Calculated properties

PBEsol predicts that Li2AlGa2As (space group P3m1) (+1.5% isotropic strain within the (10-10) plane) has a calculated Eg of 0.00 eV.